Relaxed structures from a DFT study of Fe on Ga's site next to Mg on Ga's site in GaN (P63mc)

They can include metastable forms, forms that only their symmetry keeps from distorting, and reference structures, such as a clean host or a free molecule. Many lattices were held, and may come from another functional. Learned potentials proposed many of the starting structures, and made any amorphous part.

A supercell with the defect (1 Fe, 34 Ga, 1 Mg and 36 N atoms, charge -1, net moment 5 μB), relaxed in r2SCAN:
72
Lattice="-7.9599 2.7574 5.1846 7.9599 -2.7574 5.1846 4.7759 8.2721 5.1846" pbc="T T T"
N -0.008 1.857 1.953
Ga -1.591 0.92 2.588
Ga 1.582 0.919 2.585
N 6.371 -1.836 4.546
N -1.578 0.916 4.536
N 1.593 0.923 4.545
N 4.78 0.919 4.545
N -3.182 3.682 4.54
N -0.002 3.679 4.546
N 3.183 3.672 4.548
Ga 4.761 -0.929 5.184
Ga -3.169 1.84 5.198
Ga 0.003 1.837 5.185
Ga 3.186 1.831 5.18
Ga 6.362 1.841 5.187
Ga -1.594 4.599 5.187
Ga 1.592 4.597 5.183
Ga 4.774 4.596 5.189
Ga 3.175 7.354 5.183
N 4.779 -0.918 7.148
N 0.019 1.84 7.137
N 3.189 1.836 7.134
N 6.356 1.829 7.138
N -3.109 1.877 7.111
N 7.96 4.512 7.112
N -4.77 4.592 7.141
N -1.583 4.612 7.138
N 1.594 4.591 7.137
N 4.772 4.596 7.141
N -0.005 7.347 7.148
N 3.16 7.353 7.135
N 6.284 7.4 7.105
Ga -1.592 0.932 7.769
Ga 1.598 0.922 7.778
Ga 4.777 0.914 7.778
Ga 7.957 0.929 7.775
Ga -3.169 3.663 7.77
Ga -0.001 3.677 7.775
Ga 3.187 3.674 7.777
Ga 6.379 3.676 7.769
Ga 9.54 3.673 7.77
Ga -4.769 6.426 7.779
Ga -1.593 6.44 7.778
Ga 1.583 6.432 7.778
Ga 4.768 6.448 7.77
Mg 7.958 6.436 7.751
Ga 0.002 9.19 7.779
N 1.593 0.948 9.723
N -0.003 3.684 9.73
N 3.189 3.676 9.73
N 6.366 3.676 9.73
N 9.544 3.673 9.73
N -1.601 6.434 9.725
N 1.599 6.423 9.725
N 4.772 6.436 9.731
N -3.211 9.179 9.721
N 0.021 9.179 9.734
N 7.959 6.435 9.793
Ga -0.003 1.842 10.372
Ga 3.189 1.836 10.375
Ga 1.595 4.592 10.373
Ga 4.779 4.599 10.363
Ga 7.956 4.613 10.369
Ga 0.002 7.338 10.384
Ga 6.381 7.345 10.369
Ga 3.182 7.353 10.369
Fe -1.6 10.115 10.374
N 1.605 4.578 12.325
N 4.775 4.597 12.318
N 3.181 7.353 12.321
N 6.361 7.356 12.335
Ga 4.768 6.437 12.96

A supercell with the defect (1 Fe, 34 Ga, 1 Mg and 36 N atoms, charge -1, net moment 5 μB), relaxed in HSE06:
72
Lattice="-7.9599 2.7574 5.1846 7.9599 -2.7574 5.1846 4.7759 8.2721 5.1846" pbc="T T T"
N -0.009 1.857 1.954
Ga -1.591 0.919 2.588
Ga 1.582 0.92 2.584
N 6.37 -1.837 4.547
N -1.579 0.914 4.537
N 1.593 0.924 4.546
N 4.779 0.919 4.546
N -3.183 3.683 4.541
N -0.003 3.678 4.547
N 3.182 3.672 4.548
Ga 4.761 -0.929 5.185
Ga -3.168 1.841 5.198
Ga 0.003 1.835 5.184
Ga 3.186 1.832 5.179
Ga 6.362 1.841 5.186
Ga -1.594 4.6 5.186
Ga 1.59 4.596 5.182
Ga 4.773 4.596 5.188
Ga 3.172 7.353 5.182
N 4.78 -0.918 7.149
N 0.019 1.84 7.137
N 3.19 1.837 7.134
N 6.357 1.828 7.138
N -3.104 1.881 7.11
N 7.96 4.507 7.111
N -4.77 4.593 7.141
N -1.582 4.612 7.138
N 1.594 4.59 7.137
N 4.773 4.597 7.141
N -0.004 7.346 7.149
N 3.159 7.352 7.136
N 6.281 7.403 7.106
Ga -1.592 0.931 7.768
Ga 1.599 0.924 7.777
Ga 4.777 0.915 7.778
Ga 7.956 0.927 7.775
Ga -3.169 3.665 7.768
Ga -0.001 3.676 7.774
Ga 3.188 3.675 7.775
Ga 6.38 3.675 7.768
Ga 9.539 3.672 7.768
Ga -4.769 6.427 7.777
Ga -1.592 6.44 7.778
Ga 1.584 6.431 7.778
Ga 4.769 6.448 7.769
Mg 7.96 6.435 7.754
Ga 0.003 9.189 7.777
N 1.593 0.952 9.722
N -0.004 3.684 9.73
N 3.188 3.678 9.73
N 6.365 3.677 9.73
N 9.543 3.672 9.731
N -1.602 6.434 9.726
N 1.599 6.422 9.725
N 4.773 6.436 9.732
N -3.214 9.178 9.72
N 0.023 9.178 9.734
N 7.959 6.435 9.804
Ga -0.005 1.842 10.371
Ga 3.189 1.839 10.373
Ga 1.594 4.591 10.372
Ga 4.779 4.6 10.363
Ga 7.955 4.612 10.37
Ga 0.002 7.337 10.384
Ga 6.381 7.346 10.37
Ga 3.182 7.352 10.367
Fe -1.6 10.115 10.374
N 1.604 4.577 12.325
N 4.776 4.597 12.319
N 3.181 7.353 12.321
N 6.362 7.357 12.338
Ga 4.768 6.437 12.959

A supercell with the defect (1 Fe, 34 Ga, 1 Mg and 36 N atoms, charge -1, net moment 5 μB), relaxed in PBEsol:
72
Lattice="-7.9599 2.7574 5.1846 7.9599 -2.7574 5.1846 4.7759 8.2721 5.1846" pbc="T T T"
N -0.01 1.858 1.953
Ga -1.591 0.92 2.589
Ga 1.581 0.922 2.584
N 6.371 -1.836 4.546
N -1.578 0.915 4.536
N 1.593 0.924 4.544
N 4.78 0.918 4.545
N -3.182 3.682 4.539
N -0.002 3.679 4.546
N 3.184 3.672 4.548
Ga 4.76 -0.93 5.186
Ga -3.17 1.842 5.198
Ga 0.003 1.836 5.186
Ga 3.187 1.831 5.18
Ga 6.363 1.841 5.187
Ga -1.594 4.599 5.187
Ga 1.592 4.597 5.183
Ga 4.776 4.598 5.189
Ga 3.177 7.355 5.183
N 4.779 -0.919 7.149
N 0.021 1.84 7.138
N 3.189 1.836 7.134
N 6.356 1.829 7.137
N -3.103 1.881 7.108
N 7.96 4.505 7.11
N -4.77 4.591 7.141
N -1.582 4.613 7.138
N 1.594 4.591 7.137
N 4.772 4.596 7.141
N -0.005 7.348 7.149
N 3.159 7.353 7.134
N 6.274 7.406 7.095
Mg 7.956 6.437 7.746
Ga -1.591 0.932 7.769
Ga 1.599 0.92 7.78
Ga 4.777 0.914 7.778
Ga 7.957 0.93 7.776
Ga -3.168 3.664 7.77
Ga 0 3.677 7.775
Ga 3.187 3.674 7.777
Ga 6.379 3.675 7.77
Ga 9.541 3.672 7.77
Ga -4.768 6.426 7.779
Ga -1.592 6.441 7.779
Ga 1.583 6.432 7.779
Ga 4.764 6.447 7.769
Ga 0 9.191 7.782
N 1.593 0.942 9.724
N -0.003 3.683 9.729
N 3.189 3.674 9.729
N 6.367 3.676 9.73
N 9.545 3.674 9.73
N -1.601 6.434 9.725
N 1.6 6.423 9.724
N 4.772 6.435 9.73
N -3.206 9.182 9.722
N 0.016 9.182 9.738
N 7.959 6.435 9.796
Ga -0.003 1.839 10.372
Ga 3.188 1.833 10.375
Ga 1.595 4.591 10.373
Ga 4.779 4.598 10.364
Ga 7.956 4.614 10.37
Ga 0.001 7.338 10.384
Ga 6.38 7.345 10.369
Ga 3.182 7.352 10.369
Fe -1.602 10.115 10.376
N 1.605 4.576 12.325
N 4.775 4.598 12.318
N 3.182 7.353 12.321
N 6.36 7.356 12.333
Ga 4.77 6.438 12.962

A supercell with the defect (1 Fe, 34 Ga, 1 Mg and 36 N atoms, charge -1, net moment 5 μB), relaxed in RPBE:
72
Lattice="-7.9599 2.7574 5.1846 7.9599 -2.7574 5.1846 4.7759 8.2721 5.1846" pbc="T T T"
N -0.008 1.857 1.954
Ga -1.591 0.92 2.588
Ga 1.583 0.92 2.585
N 6.371 -1.836 4.546
N -1.58 0.916 4.536
N 1.593 0.923 4.545
N 4.78 0.918 4.545
N -3.182 3.681 4.54
N -0.002 3.679 4.547
N 3.184 3.672 4.548
Ga 4.759 -0.93 5.182
Ga -3.171 1.84 5.2
Ga 0.003 1.836 5.186
Ga 3.187 1.831 5.18
Ga 6.363 1.841 5.187
Ga -1.595 4.599 5.188
Ga 1.592 4.597 5.183
Ga 4.776 4.598 5.19
Ga 3.177 7.355 5.183
N 4.779 -0.919 7.146
N 0.019 1.839 7.138
N 3.189 1.836 7.134
N 6.357 1.831 7.138
N -3.115 1.874 7.113
N 7.96 4.518 7.115
N -4.77 4.592 7.142
N -1.583 4.611 7.139
N 1.594 4.591 7.137
N 4.772 4.596 7.141
N -0.004 7.348 7.146
N 3.161 7.352 7.135
N 6.287 7.399 7.103
Mg 7.957 6.437 7.747
Ga -1.594 0.932 7.769
Ga 1.598 0.92 7.779
Ga 4.777 0.914 7.778
Ga 7.957 0.93 7.776
Ga -3.17 3.662 7.77
Ga -0.001 3.676 7.775
Ga 3.187 3.674 7.777
Ga 6.381 3.678 7.77
Ga 9.54 3.675 7.77
Ga -4.768 6.427 7.78
Ga -1.592 6.441 7.778
Ga 1.583 6.432 7.778
Ga 4.768 6.447 7.77
Ga 0.001 9.191 7.78
N 1.593 0.943 9.724
N -0.003 3.683 9.73
N 3.188 3.675 9.73
N 6.366 3.676 9.73
N 9.545 3.674 9.73
N -1.6 6.435 9.725
N 1.599 6.423 9.725
N 4.772 6.435 9.73
N -3.207 9.181 9.721
N 0.019 9.18 9.735
N 7.959 6.435 9.783
Ga -0.003 1.839 10.372
Ga 3.188 1.833 10.375
Ga 1.594 4.591 10.374
Ga 4.779 4.598 10.364
Ga 7.956 4.615 10.367
Ga 0.001 7.34 10.386
Ga 6.382 7.344 10.366
Ga 3.181 7.353 10.368
Fe -1.599 10.114 10.377
N 1.605 4.579 12.326
N 4.775 4.598 12.318
N 3.182 7.354 12.321
N 6.361 7.356 12.331
Ga 4.77 6.438 12.961
